* CdSnSbP (space group I212121): r2SCAN+rVV10 avg. Bader charge (Cd) 0.50 e, avg. Bader charge (Sn) 0.70 e, avg. Bader charge (Sb) -0.37 e, avg. Bader charge (P) -0.83 e
* PdTaF6 (space group I4/mmm, no. 139): DFT (r2SCAN) avg. Bader charge (Pd) 0.88 e, avg. Bader charge (Ta) 3.28 e, avg. Bader charge (F) -0.69 e
* Al3TiN4 (space group Pm-3m): DFT (r2SCAN) avg. Bader charge (Al) 2.53 e, avg. Bader charge (Ti) 1.87 e, avg. Bader charge (N) -2.37 e
* Na2LiAs (space group P6_3/mmc, no. 194): DFT (r2SCAN) avg. Bader charge (Na) 0.78 e, avg. Bader charge (Li) 0.86 e, avg. Bader charge (As) -2.42 e
* Ni5(SeO3)4Cl2 (space group P-1, no. 2): r2SCAN+U avg. Bader charge (Ni) 1.36 e, avg. Bader charge (Se) 2.06 e, avg. Bader charge (Cl) -0.65 e, avg. Bader charge (O) -1.14 e
* gamma-brass Ag5Zn8: DFT (r2SCAN) avg. Bader charge (Ag) -0.30 e, avg. Bader charge (Zn) 0.19 e
* Sr2AgAuBi2 (space group P-6m2, no. 187): r2SCAN+rVV10 avg. Bader charge (Sr) 1.44 e, avg. Bader charge (Ag) -0.42 e, avg. Bader charge (Au) -0.88 e, avg. Bader charge (Bi) -0.79 e
* K3Ta(O2)4 (space group I-42m, no. 121): DFT (r2SCAN) avg. Bader charge (K) 0.88 e, avg. Bader charge (Ta) 2.92 e, avg. Bader charge (O) -0.70 e
* C4H12CoN2O6S2 (space group P2_1/c, no. 14): r2SCAN+rVV10 avg. Bader charge (N) -1.13 e, avg. Bader charge (H) 0.19 e, avg. Bader charge (Co) 1.42 e, avg. Bader charge (C) 0.10 e, avg. Bader charge (O) -1.41 e, avg. Bader charge (S) 3.32 e
* NaLiSeO4 (space group I-4, no. 82): DFT (r2SCAN) avg. Bader charge (Na) 0.90 e, avg. Bader charge (Li) 0.91 e, avg. Bader charge (Se) 2.96 e, avg. Bader charge (O) -1.19 e
* Co(SO4)2 (space group C2/m, no. 12): r2SCAN+U+rVV10 avg. Bader charge (Co) 1.71 e, avg. Bader charge (S) 3.99 e, avg. Bader charge (O) -1.21 e
* Na2YMoO4(PO4) (space group Ibca): DFT (r2SCAN) avg. Bader charge (Na) 0.91 e, avg. Bader charge (Y) 2.32 e, avg. Bader charge (Mo) 2.71 e, avg. Bader charge (P) 3.88 e, avg. Bader charge (O) -1.34 e